DFT results

formula  space group  theory  mean distance from Cd to its 4 nearest neighbours [Å]
ordered Cd0.5Hg0.5S0.25Se0.25Te0.5  Amm2  DFT-r2SCAN  2.723
Zn3CdTe4  Amm2  DFT-r2SCAN  2.804